[DFT (r2SCAN)] Sr-Mg-Zn compound SrMg3Zn3 [P6_3/m, #176]: strontium electric field gradient (V_zz) = -1.59 ×10²¹ V/m², Sr quadrupolar asymmetry parameter η_Q = 0.00, Sr quadrupolar coupling magnitude = 11.7 MHz, Sr NQR frequency ν_NQR (highest line) = 1.95 MHz, magnesium electric field gradient (V_zz) = 0.41 ×10²¹ V/m², Mg quadrupolar asymmetry parameter η_Q = 0.14
[DFT (r2SCAN)] Mn-Co-Rh-Ga compound MnCoRh4Ga2 [P4/mmm, #123]: DOS at E_F = 0.26 per eV per atom
[DFT (r2SCAN)] lanthanum rhodium copper boride LaRh2Cu2B [Cmm2, #35]: DOS at E_F = 0.41 per eV per atom
[r²SCAN shifted to the HSE06 gap+SOC] La2H4Po [R-3m]: n_⊥c (λ = 589 nm) = 3.34, n_c(589 nm) = 3.42